Calculated properties

HSE gives a V_Ga center in zinc-blende gallium arsenide (charge 0, spin 3/2, about C3v symmetry, nucleus: As with 4 Ga at 2.45 to 2.47 Å, 7.96 Å from the atom with the most spin, mean of 3 alike) a ⁷⁵As NQCC of 11.3 MHz, an electric field gradient asymmetry parameter of 0.55, a net spin within the atom's Voronoi cell of 0.037 electrons, a s-projected spin magnetization within the atom's PAW sphere of 0.001 electrons and a l = 1 component of the spin population in the atom's PAW sphere of 0.021 electrons.
PBEsol on HSE06 geometries gives the (As_Si + Al_Si) complex in alpha-quartz silica (#154) (charge -1, spin 1/2, about C1 symmetry, nucleus: As with 4 O at 1.69 to 1.85 Å, part of the defect and with the most spin) (remark: this charge is never the stable one) a ⁷⁵As NQCC of -102 MHz and a net spin within the atom's Voronoi cell of 0.378 electrons.